rMS-RPBEl predicts that L12 TaRh3 (Pm-3m) has an electronic density of states near the Fermi level (within about 0.4 eV) of 0.544 states/eV per atom.
r2SCAN meta-GGA predicts that nickel substituting for palladium (Ni$_{\mathrm{Pd}}$) (site 1 of 2) in hexagonal CoPd (P$\bar{6}$m2) (Ni doping level: 6.25%) has an electronic density of states near the Fermi level (within about 0.4 eV) of 0.874 states/eV per atom, a degree of spin polarisation around E$_F$ of -66.76 %, a total spin moment m$_s$ of the cell of 36.52 μB and a largest local magnetic moment (spin contribution) of 2.245 μB.
HSE06 hybrid DFT gives orthorhombic W$_5$Ag$_3$(100) surface (Immm) (film 5.0 angstroms in thickness) (remark: doubtful: the cell's symmetry or starting geometry may have kept it from a lower structure) an electronic density of states near the Fermi level (within about 0.2 eV) of 0.685 states/eV per atom.
HISS gives hexagonal AgCuGa (P$\bar{6}$m2) an electronic density of states near the Fermi level (within about 0.4 eV) of 0.240 states/eV per atom.
r2SCAN meta-GGA gives ruthenium substituting for iron (Ru$_{\mathrm{Fe}}$) (site 1 of 3) in orthorhombic Fe$_5$Ga$_3$ (Cmmm) (Ru doping level: 5%) an a-axis length of 7.594 Å, a b of 7.715 Å, a c of 3.499 Å, a ⟨d⟩ from the doped site to its 12 NNs of 2.636 Å and a lattice volume change on a per-atom basis of 1.056 %.
MACE-MPA-0+D3(BJ) (machine-learned potential) gives SrPbTi6O14 (Pm) a volume of 12 Å³/atom.
DFT (PBEsol) predicts that tetragonal Ti$_2$CrIr (P4/mmm) has a calculated bandgap energy of 0.0 eV.
DFT (PBEsol) predicts that tetragonal Rh$_4$Zn$_3$Sb(100) surface (I4/mmm) (film 4.3 angstroms in thickness) has a calculated bandgap energy of 0.0 eV.
HSE03 predicts that a neutral technetium-on-chlorine antisite defect (Tc$_{\mathrm{Cl}}$) in trigonal CoTcCl$_6$ (P$\bar{3}$1m) (supercell of 24 atoms) has a largest local magnetic moment (spin contribution) of 2.637 μB.
HSE06 hybrid DFT gives tetragonal CaMgZn$_2$Al(100) surface (I$\bar{4}$m2) (film 12.6 angstroms in thickness) a work function Φ of 3.6 eV.
DFT (PBEsol) gives strontium substituting for barium (Sr$_{\mathrm{Ba}}$) in tetragonal Ba$_2$AuSb (P4/mmm) (Sr doping level: 6.25%) an electronic density of states near the Fermi level (within about 0.4 eV) of 0.391 states/eV per atom.
HSE06 hybrid DFT gives a neutral nitrogen self-interstitial (N$_{\mathrm{i}}$) in tetragonal Zr$_2$N$_2$O (I4/mmm) (supercell size: 25 atoms, reference: pure elements) (remark: doubtful: it includes the strain energy of another functional's geometry) a formation energy of 2.8 eV.